Calculated properties

1. RuH(PF₂)* → Ru(PF₂)* + H* on Ru(0001): RPBE//rev-vdW-DF2 (remark: this method puts whole depositions too far uphill) reaction energy at infinite separation of the adsorbed species 0.04 eV
2. bare Mo(110), reaction MoCl5 → MoCl5* (between the inhibitors) at a full inhibitor layer of butanethiol (bound by BuSH → C4H9S* + ½ H2; 5.9 per nm²), less one molecule per cell,, 1.54 nm² cell: r²SCAN+rVV10 (remark: not checked against measurements; the inhibitors move aside, over an unknown barrier) final-state energy with products adsorbed, relative to reactants at infinite separation -4.01 eV